DFT results

crystal; system; theory; remark; result
BiCl₃ on clean Cu(111); molecular adsorbate, areal density 1.14 nm⁻²; r2SCAN+rVV10; "this method missed its lab check; at best metastable, as a reacted form is lower in r2SCAN+rVV10"; binding energy to the surface (negative if bound) -0.70 eV
adsorbed MoF₆ on Mo(110) with preadsorbed F at 10.7 atoms/nm²; periodic surface cell of 1.12 square nanometres; r2SCAN+rVV10//rev-vdW-DF2; "the same calculation in rev-vdW-DF2 missed its lab check on clean surfaces; the layer rearranges into a higher form than its reference, and a lower one may exist; the layer has a lower arrangement that the search missed"; "ΔE_ads (negative for stable adsorption) -2.42 eV; shift in adsorption energy vs. the clean surface (positive if weaker) 0.96 eV"
CF2 adsorbed on bare α-Al2O3(0001); coverage 0.73 per nm², intact; RPBE-D3//r2SCAN+rVV10; "not checked against measurements; at best metastable, as a reacted form is lower in r2SCAN+rVV10"; binding energy to the surface (negative if bound) -1.15 eV
atomic N adsorbed on α-cristobalite SiO2(101) with 4.9 single silanols per nm²; surface coverage 0.61 /nm²; RPBE-D3//r2SCAN+rVV10; "the same calculation in r2SCAN+rVV10 missed its lab check; at best metastable, as a reacted form is lower in r2SCAN+rVV10; a bond of the surface opens"; "binding energy to the surface (negative if bound) -0.49 eV; binding energy relative to ½ N₂ (negative = more stable than ½ N₂) 4.57 eV"
InMe3 adsorbed on Ge(100)-(2×1), with one Cl on each dimer atom; molecular adsorbate, areal density 0.78 nm⁻²; HSE06-D3//r2SCAN+rVV10; "not checked against measurements; at best metastable, as a reacted form is lower in r2SCAN+rVV10"; binding energy to the surface (negative if bound) -0.47 eV
Ta(NtBu)(NEt2)3 adsorbed on Ru(0001), with a full layer of H in fcc hollows; molecular adsorbate, areal density 0.63 nm⁻²; rev-vdW-DF2; "not checked against measurements; at best metastable, as a reacted form is lower in r2SCAN+rVV10"; binding energy to the surface (negative if bound) -1.07 eV
HNMe2 adsorbed on bare monoclinic HfO2(-111); molecular adsorbate, areal density 0.76 nm⁻²; HSE06-D3//r2SCAN+rVV10; -; binding energy to the surface (negative if bound) -1.67 eV
SiF₄ on clean Si(100)-p(2×2) with buckled dimers; molecular adsorbate, areal density 0.85 nm⁻²; HSE06-D3//r2SCAN+rVV10; "the same calculation in r2SCAN+rVV10 missed its lab check; at best metastable, as a reacted form is lower in r2SCAN+rVV10"; binding energy to the surface (negative if bound) -0.38 eV